formula; space group; case; functional; remark; defect formation energy [eV]
K2NbCl6; No. 128; neutral Va_Nb, 36-atom cell, μ_i = μ_i(pure element); SevenNet-l3i5 (machine-learned potential); -; 5.1
Y3Al2; No. 127; neutral Al_Y (4-fold site), 30-atom cell, Al-rich growth conditions; PET-OMAD-S (machine-learned potential); doubtful: it relaxed to a cell whose proportions differ from the given one's by over 8%; -0.8
Cd5S2Se2Te; No. 1; neutral Cu_i, 30-atom cell, μ_i = μ_i(pure element); SevenNet-l3i5+D3(BJ) (machine-learned potential); -; 0.9
CaCuSb; No. 194; neutral Va_Cu, 24-atom cell, μ_i = μ_i(pure element); optB88-vdW; -; -0.1